DFT results

Crystal  Symmetry  Method  Result
C14H8F6N2  P21/c  r2SCAN+rVV10  avg. Bader vol. (C) 9.6 Å^3; avg. Bader vol. (H) 6.4 Å^3; avg. Bader vol. (N) 12.8 Å^3; avg. Bader vol. (F) 14.9 Å^3
NaSr3RhO6  R-3c  DFT-r2SCAN  avg. Bader vol. (Na) 7.9 Å^3; avg. Bader vol. (Sr) 16.3 Å^3; avg. Bader vol. (Rh) 10.0 Å^3; avg. Bader vol. (O) 14.4 Å^3
K$_2$PbThTe$_4$  P2/m  r2SCAN+rVV10  avg. Bader vol. (K) 22.7 Å^3; avg. Bader vol. (Pb) 27.7 Å^3; avg. Bader vol. (Th) 24.4 Å^3; avg. Bader vol. (Te) 50.7 Å^3
C$_{13}$H$_{15}$NO$_4$  P$\bar{1}$  r2SCAN+rVV10  avg. Bader vol. (C) 9.0 Å^3; avg. Bader vol. (H) 6.4 Å^3; avg. Bader vol. (O) 13.8 Å^3; avg. Bader vol. (N) 16.0 Å^3
CuCrSe$_2$  R3m  DFT-r2SCAN  avg. Bader vol. (Cu) 14.8 Å^3; avg. Bader vol. (Cr) 10.8 Å^3; avg. Bader vol. (Se) 25.4 Å^3
ZnF$_3$  R$\bar{3}$c  DFT-r2SCAN  avg. Bader vol. (Zn) 7.2 Å^3; avg. Bader vol. (F) 13.5 Å^3
Sc$_3$RuB$_7$  Cmcm  DFT-r2SCAN  avg. Bader vol. (Sc) 9.8 Å^3; avg. Bader vol. (Ru) 13.5 Å^3; avg. Bader vol. (B) 9.8 Å^3
C$_{14}$H$_9$Cu$_2$N$_5$S$_2$  P$\bar{1}$  r2SCAN+rVV10  avg. Bader vol. (Cu) 13.7 Å^3; avg. Bader vol. (C) 10.0 Å^3; avg. Bader vol. (N) 15.2 Å^3; avg. Bader vol. (H) 5.5 Å^3; avg. Bader vol. (S) 23.9 Å^3
NaSrB$_5$O$_9$  P2$_1$/c  DFT-r2SCAN  avg. Bader vol. (Na) 8.8 Å^3; avg. Bader vol. (Sr) 17.3 Å^3; avg. Bader vol. (B) 1.4 Å^3; avg. Bader vol. (O) 15.5 Å^3
Nb$_2$MoMn  Fm$\bar{3}$m  DFT-r2SCAN  avg. Bader vol. (Nb) 15.0 Å^3; avg. Bader vol. (Mo) 18.2 Å^3; avg. Bader vol. (Mn) 14.6 Å^3
Y4RhGa3  Pmm2  DFT-r2SCAN  avg. Bader vol. (Y) 17.6 Å^3; avg. Bader vol. (Rh) 30.4 Å^3; avg. Bader vol. (Ga) 28.3 Å^3
Li$_3$TiV$_2$O$_6$  P$\bar{1}$  r2SCAN+U  avg. Bader vol. (Li) 2.9 Å^3; avg. Bader vol. (Ti) 6.8 Å^3; avg. Bader vol. (V) 8.2 Å^3; avg. Bader vol. (O) 12.7 Å^3
Cs2Hg2ThI6  C2/m  r2SCAN+rVV10  avg. Bader vol. (Cs) 42.5 Å^3; avg. Bader vol. (Hg) 42.6 Å^3; avg. Bader vol. (Th) 23.1 Å^3; avg. Bader vol. (I) 51.6 Å^3
C$_{14}$H$_{28}$MnN$_2$O$_{12}$S$_2$  P$\bar{1}$  r2SCAN+rVV10  avg. Bader vol. (N) 12.9 Å^3; avg. Bader vol. (H) 4.4 Å^3; avg. Bader vol. (Mn) 10.2 Å^3; avg. Bader vol. (C) 11.0 Å^3; avg. Bader vol. (O) 17.6 Å^3; avg. Bader vol. (S) 3.6 Å^3
W$_8$Mo  I4/mmm  DFT-r2SCAN  avg. Bader vol. (W) 16.0 Å^3; avg. Bader vol. (Mo) 14.8 Å^3
Au$_2$Sb$_3$  R$\bar{3}$m  DFT-r2SCAN  avg. Bader vol. (Au) 23.9 Å^3; avg. Bader vol. (Sb) 24.3 Å^3
ZrTaSe$_4$  P2/m  r2SCAN+rVV10  avg. Bader vol. (Zr) 13.2 Å^3; avg. Bader vol. (Ta) 13.7 Å^3; avg. Bader vol. (Se) 28.7 Å^3
Ba$_3$SnP$_4$  Pnma  r2SCAN+rVV10  avg. Bader vol. (Ba) 28.3 Å^3; avg. Bader vol. (Sn) 21.9 Å^3; avg. Bader vol. (P) 32.0 Å^3
Na$_2$Tl$_3$Br$_5$  C2/m  r2SCAN+rVV10  avg. Bader vol. (Na) 9.9 Å^3; avg. Bader vol. (Tl) 31.8 Å^3; avg. Bader vol. (Br) 39.8 Å^3
ScHf$_2$N$_3$  P$\bar{3}$m1  DFT-r2SCAN  avg. Bader vol. (Sc) 8.9 Å^3; avg. Bader vol. (Hf) 11.0 Å^3; avg. Bader vol. (N) 12.7 Å^3
P$_4$O$_9$  R$\bar{3}$c  r2SCAN+rVV10  avg. Bader vol. (P) 5.3 Å^3; avg. Bader vol. (O) 15.4 Å^3
Zr$_2$MnRu  P4/mmm  DFT-r2SCAN  avg. Bader vol. (Zr) 14.7 Å^3; avg. Bader vol. (Mn) 17.6 Å^3; avg. Bader vol. (Ru) 23.4 Å^3
BaSb$_2$O$_6$  Fddd  DFT-r2SCAN  avg. Bader vol. (Ba) 25.0 Å^3; avg. Bader vol. (Sb) 9.5 Å^3; avg. Bader vol. (O) 15.8 Å^3
SrCaCuGe$_3$  Fmmm  DFT-r2SCAN  avg. Bader vol. (Sr) 19.1 Å^3; avg. Bader vol. (Ca) 15.1 Å^3; avg. Bader vol. (Cu) 20.0 Å^3; avg. Bader vol. (Ge) 27.3 Å^3